{"formula": "Zr2TaRe3", "sg": "R-3m", "case": "(02-21) surface", "xc": "r2SCAN", "surface energy per unit area [J/m^2]": 3.01}
{"formula": "NaLa6O9", "sg": "R-3m", "xc": "r2SCAN", "weighted surface energy γ̄ (Wulff shape) [J/m^2]": 0.34, "relative area of the most exposed facet family in the Wulff construction [%]": 69, "flatness of the Wulff construction": 4.62, "elongation of the equilibrium morphology": 1, "formation energy of a 5 nm nanoparticle [eV atom⁻¹]": -3.309}
{"formula": "Sc3Hf2N5", "sg": "I4/mmm", "xc": "r2SCAN+rVV10", "V/N [Å³ per atom]": 11.3}
{"formula": "YAgBr2Cl2", "sg": "Cmmm", "xc": "HSEsol", "E_f [eV atom⁻¹]": -1.70}
{"formula": "Be5O4Te", "sg": "P-421m", "xc": "HSEsol", "magnetic moment per atom [μB per atom]": 0.00}
{"formula": "ZrTaGa4", "sg": "C2/m", "xc": "r2SCAN", "V/N [Å³ per atom]": 16.7}
{"formula": "BaMg3Ga2Ge2O10Cl2", "sg": "P-1", "xc": "HSE06", "E_f [eV atom⁻¹]": -2.28}
{"formula": "MgRhIr2AlGe", "sg": "Pnma", "xc": "r2SCAN", "V/N [Å³ per atom]": 13.8}
{"formula": "ScTi3C4", "sg": "R-3m", "xc": "r2SCAN", "density ρ [g/cm3]": 4.58, "energy relative to competing phases [meV per atom]": 77, "cohesive energy (E_coh) [eV atom⁻¹]": 6.87, "density of states at the Fermi energy [per eV per atom]": 0.25}
{"formula": "Y2Ti2Ge2N", "sg": "I4/mmm", "xc": "r2SCAN", "max. atomic moment [Bohr magnetons]": 0.51, "volume magnetization μ0M [T]": 0.12, "absolute value of the spin polarization at EF [%]": 1, "energy of the lowest non-ferromagnetic order relative to the ferromagnetic state [meV per magnetic atom]": 23.3}
{"formula": "Ti3S7", "sg": "P-3", "xc": "r2SCAN+rVV10", "calculated bandgap energy [eV]": 0.00}
{"formula": "Ba3Ca4H12BrCl", "sg": "P-6", "case": "(10-10) face", "xc": "r2SCAN", "surface energy per unit area [J/m^2]": 0.42}